Co1 F6 Pd1 Rb2 (space group #225), transition: Curie by PBE+U linear response, Monte Carlo -> linear-response Curie temperature T_C 321 K
Co1 Mn1 Si1 (space group #189), transition: Curie by PBE linear response, Monte Carlo -> linear-response Curie temperature T_C 676 K
LaMnO3 (space group P21/c), transition: Curie by r2SCAN+U linear response, Monte Carlo -> linear-response Curie temperature T_C 546 K; vs measured: LaMnO3 (rhombohedral, R-3c): Curie temperature 258 K
Cr1 O6 Ru1 Sr2 (space group #148), transition: Curie by r2SCAN linear response, Monte Carlo -> linear-response Curie temperature T_C 569 K
rutile chromium dioxide, transition: Curie by r2SCAN linear response, Monte Carlo -> linear-response Curie temperature T_C 796 K; vs measured: Curie temperature 386 K (rutile)
rhombohedral lanthanum nickel manganite (space group #148), transition: Curie by PBE+U linear response, Monte Carlo -> linear-response Curie temperature T_C 310 K; vs measured: La2NiMnO6 (B-site ordered perovskite): Curie temperature 280 K
F6 Fe1 K1 Pt1 (space group #216) by r2SCAN linear response, Monte Carlo -> linear-response Curie temperature T_C 600 K
Co2 Hf1 Si1 (space group #225), transition: Curie by PBE linear response, Monte Carlo -> linear-response Curie temperature T_C 522 K